Simulation summary

- C₁₇H₁₆Cl₂FePdS₂ (#2): r2SCAN+rVV10 minimum C–H interatomic distance 1.08 Å, d_NN(C–C) 1.39 Å, minimum C–S interatomic distance 1.76 Å, minimum Fe–C interatomic distance 2.01 Å, minimum Pd–S interatomic distance 2.30 Å, minimum Pd–Cl interatomic distance 2.31 Å
- Ta₄NbMn (#123): r²SCAN minimum Ta–Mn interatomic distance 2.69 Å, minimum Ta–Nb interatomic distance 2.82 Å
- AuSi (#63): r²SCAN d_NN(Si–Si) 2.38 Å, minimum Au–Si interatomic distance 2.46 Å
- NiInS₂ (#9): r²SCAN minimum Ni–S interatomic distance 2.25 Å, minimum In–S interatomic distance 2.51 Å
- Co3Ni (Imm2): r²SCAN d_NN(Co–Co) 2.45 Å, d_NN(Ni–Ni) 2.45 Å
- CuAsBrCl₆ (#1): r2SCAN+rVV10 minimum As–Cl interatomic distance 2.17 Å, minimum Cu–Cl interatomic distance 2.23 Å, minimum Br–Cl interatomic distance 2.36 Å
- SrRuIrSn₂ (#129): r²SCAN minimum Ru–Sn interatomic distance 2.63 Å, minimum Ir–Sn interatomic distance 2.66 Å, minimum Sr–Ru interatomic distance 3.39 Å
- TlCdCo₂Br₈ (#2): r2SCAN+U+rVV10 minimum Co–Br interatomic distance 2.39 Å, minimum Cd–Br interatomic distance 2.72 Å, minimum Tl–Br interatomic distance 3.46 Å
- SmTbNBr3 (C2/m): r2SCAN+rVV10 minimum Tb–N interatomic distance 2.24 Å, minimum Sm–N interatomic distance 2.36 Å, minimum Tb–Br interatomic distance 2.90 Å, minimum Sm–Br interatomic distance 2.97 Å
- YPt₂GeSi (#129): r²SCAN minimum Pt–Si interatomic distance 2.41 Å, minimum Pt–Ge interatomic distance 2.45 Å, minimum Y–Ge interatomic distance 3.21 Å
- Cs₂TlP (#44): r2SCAN+rVV10 minimum Tl–P interatomic distance 2.72 Å, minimum Cs–P interatomic distance 3.52 Å
- Ca₂RuGe₂ (#12): r²SCAN minimum Ru–Ge interatomic distance 2.44 Å, minimum Ca–Ge interatomic distance 2.96 Å
- Zr₈Ge₂C₃N₃ (#164): r²SCAN minimum Zr–C interatomic distance 2.26 Å, minimum Zr–N interatomic distance 2.28 Å, minimum Zr–Ge interatomic distance 2.87 Å
- Nb₆FeRh (#139): r²SCAN minimum Nb–Fe interatomic distance 2.77 Å, minimum Nb–Rh interatomic distance 2.77 Å, d_NN(Nb–Nb) 2.80 Å
- BaY₄In₅ (#123): r²SCAN minimum Y–In interatomic distance 3.22 Å, minimum Ba–In interatomic distance 3.67 Å
- Zr₃RuZn₂ (#123): r²SCAN minimum Zr–Ru interatomic distance 2.83 Å, minimum Zr–Zn interatomic distance 2.87 Å
- LiPa₂O₅ (#15): r²SCAN minimum Li–O interatomic distance 1.99 Å, minimum Pa–O interatomic distance 2.20 Å
- CsK₂Tl₃F₆ (#12): r²SCAN minimum Tl–F interatomic distance 2.46 Å, minimum K–F interatomic distance 2.57 Å, minimum Cs–F interatomic distance 2.89 Å
- Y₃Mg₂Al (#164): r²SCAN minimum Y–Mg interatomic distance 3.20 Å, minimum Y–Al interatomic distance 3.21 Å
- Ag₂Cl₃ (#15): r2SCAN+rVV10 minimum Ag–Cl interatomic distance 2.51 Å
- K₂UGeTe₄ (#10): r2SCAN+rVV10 minimum U–Te interatomic distance 3.02 Å, minimum Ge–Te interatomic distance 3.03 Å, minimum K–Te interatomic distance 3.47 Å
- Li2SrI4 (C2/m): r2SCAN+rVV10 minimum Li–I interatomic distance 2.72 Å, minimum Sr–I interatomic distance 3.25 Å
- Sc5Ir4Si10 (P4/mbm): r²SCAN d_NN(Si–Si) 2.31 Å, minimum Ir–Si interatomic distance 2.35 Å, minimum Sc–Si interatomic distance 2.77 Å
- UHBr₆ (#2): r2SCAN+rVV10 minimum H–Br interatomic distance 1.71 Å, minimum U–Br interatomic distance 2.63 Å